Relaxed structures from a DFT study of the gas-phase oxygen transfer Pt(CH2CHCH2)2 + N2O → PtO(CH2CHCH2)2 + N2

They can include metastable forms and fragments. Learned potentials proposed many of the starting structures.

A free molecule (6 C, 10 H, 1 O and 1 Pt atoms, singlet), relaxed in ωB97X-D3(BJ):
18
pbc="F F F"
Pt -1.518 -0.227 -0.213
C 2.049 1.365 -0.489
H 2.832 1.435 -1.249
H 2.373 1.201 0.546
C 0.754 1.508 -0.801
H 0.469 1.691 -1.843
C -0.364 1.438 0.174
H -1.08 2.26 0.043
H -0.027 1.385 1.219
C -0.124 -1.762 -0.76
H -0.755 -2.63 -0.986
H 0.622 -1.508 -1.519
C 0.128 -1.398 0.585
H 1.02 -0.815 0.83
C -0.977 -1.442 1.47
H -0.894 -0.954 2.446
H -1.681 -2.282 1.431
O -2.825 0.735 -0.886
